Simulation summary

crystal, space group, case, theory, remark, E_vac − E_F [eV], measured
Heusler TiCo2Sn, Fm-3m, "(110) surface, 6.4 Å film", r2SCAN, doubtful, 4.40, -
NiMo, "P4/mmm, tetragonal", "(110) facet, slab thickness = 11.1 Å", PBEsol, -, 4.37, -
Rh, Fm-3m, "(311) surface, 8.0 Å film", PBEsol, -, 4.95, Rh (Fm-3m): work function 4.98 eV (thermionic emission)
Si3C, -, "(11-20) film, about 8 Å thick, with Ge for the outermost Si", r2SCAN, -, 4.56, -